Calculated properties

| crystal | case | method | remark | energy gain on capture of a free F atom (positive if bound) without change of the charge state -1 [eV] | E<sub>bind</sub>(F) (isolated-atom reference, exothermic positive, E<sub>F</sub> at midgap of GaN) [eV] | E<sub>bind</sub>(F) (isolated-atom reference, exothermic positive, E<sub>F</sub> = E<sub>CBM</sub> of GaN) [eV] |
|---|---|---|---|---|---|---|
| an N dangling bond (backed by three Ga) with added F near the interface of Si3N4 on the polar faces of GaN | 1.1 Å into the GaN from interface 2, the N face, (000-1), of GaN against Si3N4 | DFT-r2SCAN | one site in one model; the site was built around H, so may be tight; a lower structure may be missing; the passivant doesn't stay bonded at the defect; the defect moves or rebonds away from this site; its depth differs with its charge; not checked against measurements | 3.37 | 3.37 | 4.53 |